Simulation summary

formula & symmetry & case & theory & calculated bandgap energy [eV] \\
\hline
NaTbO2 & I41/amd & -0.5% biaxial strain in the (001) plane & HSE & 4.51 \\